LAK on r2SCAN geometries predicts that a Zn atom (bonded to 4 O at 1.86 to 2.06 Å) in InGaZnO$_4$ (amorphous, low density, 5.53 g/cm³) (defect-free, quenched sample 3) (remark: such values missed their lab check; a learned potential made the glass) has a ⁶⁷Zn quadrupole coupling constant (C_Q) of -28.2 MHz.